First-principles data

[r2SCAN] amorphous In-Ga oxide (In:Ga = 2:1), In atom (bonded to 6 O at 2.07 to 2.37 Å), defect-free, quenched sample 8 (remark: such values missed their lab check, which had only other elements; a learned potential made the glass): indium-115 quadrupolar coupling C_Q = -199 MHz, quadrupolar asymmetry = 0.29
[r2SCAN] amorphous oxide with a metal composition of In:Ga:Zn = 3:1:1, In atom (bonded to 5 O; 3.88 Å from the defect) at an O vacancy (charge +2; the missing O was bonded to 1 In and 2 Ga; nearest metals Ga at 2.1 Å, Ga at 2.2 Å, In at 2.8 Å, In at 3.4 Å and In at 3.5 Å) (remark: such values missed their lab check, which had only other elements; a learned potential made the glass): indium-115 quadrupolar coupling C_Q = 144 MHz, quadrupolar asymmetry = 0.68
[LAK on r²SCAN geometries] amorphous In-Ga-O with In:Ga = 1:5, In atom (with a share of the trapped electrons; neighbours O at 2.11, 2.19, 2.24 and 2.30 Å; nearest metal Ga at 2.62 Å; 3.51 Å from the defect) at an O vacancy holding one H (charge -1; as H on metal; the missing O was bonded to 3 Ga; nearest metals Ga at 1.9 Å, Ga at 2.1 Å, Ga at 2.2 Å, Ga at 3.2 Å and Ga at 3.3 Å) (remark: such values missed their lab check, which had only other elements; a learned potential made the glass; metals trap two of the electrons, and in HSE06 such forms are almost never as stable as charge +1): indium-115 quadrupolar coupling C_Q = 345 MHz, quadrupolar asymmetry = 0.38
[HSE06 on r²SCAN geometries] amorphous phase of InGaZnO4 (3 K/ps quench), In atom (bonded to 5 O at 2.05 to 2.36 Å), defect-free, quenched sample 6 (remark: such values missed their lab check, which had only other elements; a learned potential made the glass): indium-115 quadrupolar coupling C_Q = 210 MHz
[LAK on r²SCAN geometries] amorphous In-Ga-O with In:Ga = 3:1, In atom (bonded to 6 O; 3.92 Å from the defect) at an O vacancy (charge +2; the missing O was bonded to 2 In and 1 Ga; nearest metals Ga at 2.3 Å, In at 2.5 Å, In at 2.5 Å, Ga at 2.6 Å and In at 2.9 Å) (remark: such values missed their lab check, which had only other elements; a learned potential made the glass): indium-115 quadrupolar coupling C_Q = -175 MHz
[LAK on r²SCAN geometries] amorphous In-Zn-O with In:Zn = 5:1, In atom (bonded to 5 O and 1 H; to 6 O without the defect; 2.06 Å from the defect) at an O vacancy with one H 3.4 Å away (charge -1; as H on metal; the missing O was bonded to 3 In and 1 Zn; the metals nearest to the vacant site are In at 1.7 Å, In at 2.0 Å, In at 2.4 Å, In at 2.5 Å and Zn at 3.7 Å) (remark: such values missed their lab check, which had only other elements; a learned potential made the glass; the structure isn't a minimum in HSE06; it may ionize in a larger cell; metals trap two of the electrons, and in HSE06 such forms are almost never as stable as charge +1; the sign means little, as η is near 1): indium-115 quadrupolar coupling C_Q = -242 MHz
[HSE06 on r²SCAN geometries] amorphous-phase In2O3, In atom (bonded to 4 O; 2.02 Å from the defect) at an O vacancy (charge 0; the missing O was bonded to 3 In; nearest metals In at 1.9 Å, In at 2.0 Å, In at 2.3 Å, In at 2.5 Å and In at 3.4 Å) (remark: such values missed their lab check, which had only other elements; a learned potential made the glass; it may ionize in a larger cell; includes a lasting rearrangement of the glass): indium-115 quadrupolar coupling C_Q = -187 MHz
[LAK on r²SCAN geometries] amorphous oxide with a metal composition of In:Ga:Zn = 5:1:6, In atom (bonded to 6 O; 3.92 Å from the defect) at an O vacancy holding two H (charge +2; as one H on metal and a hydroxyl; the missing O was bonded to 4 Zn; nearest metals Zn at 1.9 Å, Zn at 1.9 Å, Zn at 2.0 Å, Zn at 2.0 Å and Ga at 3.6 Å) (remark: such values missed their lab check, which had only other elements; a learned potential made the glass): indium-115 quadrupolar coupling C_Q = 227 MHz
[HSE06 on r²SCAN geometries] amorphous oxide with a metal composition of In:Ga:Zn = 1:1:4, In atom (bonded to 5 O; 3.93 Å from the defect) at an O vacancy with one H 4.2 Å away (charge -1; as H on metal; the missing O was bonded to 1 In and 3 Zn; the metals nearest to the vacant site are Ga at 1.5 Å, In at 1.8 Å, Zn at 2.5 Å, Zn at 2.6 Å and Zn at 3.3 Å) (remark: such values missed their lab check, which had only other elements; a learned potential made the glass; metals trap two of the electrons, and in HSE06 such forms are almost never as stable as charge +1): indium-115 quadrupolar coupling C_Q = -188 MHz
[LAK on r²SCAN geometries] amorphous oxide with a metal composition of In:Ga:Zn = 3:2:1, In atom (bonded to 5 O and 1 H; to 6 O without the defect; 2.19 Å from the defect) at an O vacancy holding one H (charge -1; as H on metal; the missing O was bonded to 2 In and 1 Ga; nearest metals Ga at 1.9 Å, In at 2.3 Å, In at 2.3 Å, In at 3.3 Å and In at 3.5 Å) (remark: such values missed their lab check, which had only other elements; a learned potential made the glass; it may ionize in a larger cell; metals trap two of the electrons, and in HSE06 such forms are almost never as stable as charge +1): indium-115 quadrupolar coupling C_Q = 169 MHz
[HSE06 on r²SCAN geometries] amorphous In-Zn-O with In:Zn = 1:1, In atom (bonded to 6 O at 2.10 to 2.22 Å), defect-free, quenched sample 7 (remark: such values missed their lab check, which had only other elements; a learned potential made the glass): indium-115 quadrupolar coupling C_Q = 109 MHz
[r2SCAN] amorphous In-Ga oxide (In:Ga = 1:1), In atom (bonded to 6 O; 3.52 Å from the defect) at an O vacancy holding one H (charge +1; as H on metal; the missing O was bonded to 3 In and 1 Ga; nearest metals In at 2.0 Å, In at 2.1 Å, Ga at 2.4 Å, In at 2.6 Å and In at 3.8 Å) (remark: such values missed their lab check, which had only other elements; a learned potential made the glass): indium-115 quadrupolar coupling C_Q = -78 MHz, quadrupolar asymmetry = 0.49
[HSE06 on r²SCAN geometries] amorphous In-Zn-O with In:Zn = 1:5, In atom (bonded to 4 O and 1 H; to 5 O without the defect; 1.87 Å from the defect) at interstitial H (charge -1; as H on metal; nearest metals Zn at 1.7 Å, In at 1.9 Å, Zn at 2.7 Å, Zn at 2.8 Å and Zn at 3.0 Å) (remark: such values missed their lab check, which had only other elements; a learned potential made the glass; usually not the lowest form at this charge; includes a lasting rearrangement of the glass): indium-115 quadrupolar coupling C_Q = 237 MHz
[r2SCAN] amorphous In-Zn-O with In:Zn = 2:1, In atom (bonded to 5 O at 2.03 to 2.41 Å), defect-free, quenched sample 5 (remark: such values missed their lab check, which had only other elements; a learned potential made the glass): indium-115 quadrupolar coupling C_Q = -208 MHz, quadrupolar asymmetry = 0.33
[r2SCAN] amorphous oxide with a metal composition of In:Ga:Zn = 2:3:1, In atom (with a share of the trapped electrons; neighbours O at 2.09, 2.13, 2.15 and 2.62 Å; nearest metal In at 2.88 Å; 3.48 Å from the defect) at interstitial H (charge -1; as a hydroxyl; nearest metals Ga at 2.5 Å, In at 2.6 Å, In at 2.7 Å, In at 3.0 Å and In at 3.2 Å) (remark: such values missed their lab check, which had only other elements; a learned potential made the glass; it may ionize in a larger cell; metals trap two of the electrons, and in HSE06 such forms are almost never as stable as charge +1; the sign means little, as η is near 1): indium-115 quadrupolar coupling C_Q = 275 MHz, quadrupolar asymmetry = 0.99
[r2SCAN] amorphous oxide with a metal composition of In:Ga:Zn = 10:1:1, In atom (bonded to 5 O at 2.06 to 2.19 Å), defect-free, quenched sample 7 (remark: such values missed their lab check, which had only other elements; a learned potential made the glass): indium-115 quadrupolar coupling C_Q = 177 MHz, quadrupolar asymmetry = 0.75
[HSE06 on r²SCAN geometries] amorphous oxide with a metal composition of In:Ga:Zn = 4:1:1, In atom (bonded to 5 O at 2.10 to 2.22 Å), defect-free, quenched sample 6 (remark: such values missed their lab check, which had only other elements; a learned potential made the glass): indium-115 quadrupolar coupling C_Q = 322 MHz
[r2SCAN] amorphous oxide with a metal composition of In:Ga:Zn = 1:3:6, In atom (with a share of the trapped electrons; neighbours O at 2.15, 2.25, 2.27 and 2.55 Å; nearest metal Zn at 2.73 Å; 1.64 Å from the defect) at an O vacancy with one H 3.6 Å away (charge -1; as H on metal; the missing O was bonded to 4 Zn; the metals nearest to the vacant site are Zn at 1.6 Å, In at 1.6 Å, Zn at 1.9 Å, Zn at 3.3 Å and Zn at 3.5 Å) (remark: such values missed their lab check, which had only other elements; a learned potential made the glass; metals trap two of the electrons, and in HSE06 such forms are almost never as stable as charge +1): indium-115 quadrupolar coupling C_Q = -300 MHz, quadrupolar asymmetry = 0.23
[r2SCAN] amorphous oxide with a metal composition of In:Ga:Zn = 1:3:2, In atom (bonded to 6 O at 2.05 to 2.48 Å), defect-free, quenched sample 8 (remark: such values missed their lab check, which had only other elements; a learned potential made the glass): indium-115 quadrupolar coupling C_Q = 259 MHz, quadrupolar asymmetry = 0.87
[r2SCAN] amorphous In-Ga oxide (In:Ga = 1:2), In atom (bonded to 6 O; 3.59 Å from the defect) at an O vacancy holding one H (charge +1; as H on metal; the missing O was bonded to 2 In and 1 Ga; nearest metals Ga at 1.9 Å, In at 2.7 Å, Ga at 3.0 Å, Ga at 3.2 Å and In at 3.2 Å) (remark: such values missed their lab check, which had only other elements; a learned potential made the glass): indium-115 quadrupolar coupling C_Q = -185 MHz, quadrupolar asymmetry = 0.85
[LAK on r²SCAN geometries] amorphous In-Zn-O with In:Zn = 1:3, In atom (bonded to 5 O; 3.63 Å from the defect) at an O vacancy holding two H (charge 0; as two H on metals; the missing O was bonded to 4 Zn; nearest metals Zn at 1.7 Å, Zn at 2.0 Å, Zn at 2.5 Å, Zn at 3.1 Å and Zn at 3.4 Å) (remark: such values missed their lab check, which had only other elements; a learned potential made the glass; includes a lasting rearrangement of the glass): indium-115 quadrupolar coupling C_Q = -210 MHz
[LAK on r²SCAN geometries] amorphous oxide with a metal composition of In:Ga:Zn = 1:4:1, In atom (bonded to 6 O; 3.28 Å from the defect) at an O vacancy holding one H (charge +1; as H on metal; the missing O was bonded to 1 In, 1 Ga and 2 Zn; nearest metals Zn at 1.9 Å, Zn at 1.9 Å, In at 2.2 Å, Ga at 2.5 Å and Ga at 3.6 Å) (remark: such values missed their lab check, which had only other elements; a learned potential made the glass; the sign means little, as η is near 1): indium-115 quadrupolar coupling C_Q = 256 MHz
[HSE06 on r²SCAN geometries] amorphous In-Ga-Zn oxide (In:Ga:Zn = 2:1:3), In atom (with a share of the trapped electrons; neighbours O at 2.08, 2.19, 2.25 and 2.64 Å; nearest metal Ga at 2.58 Å; 3.75 Å from the defect) at interstitial H (charge -1; as a hydroxyl; nearest metals Zn at 2.4 Å, Ga at 2.5 Å, Ga at 2.5 Å, Ga at 2.6 Å and Zn at 3.3 Å) (remark: such values missed their lab check, which had only other elements; a learned potential made the glass; metals trap two of the electrons, and in HSE06 such forms are almost never as stable as charge +1; includes a lasting rearrangement of the glass): indium-115 quadrupolar coupling C_Q = -500 MHz, quadrupolar asymmetry = 0.42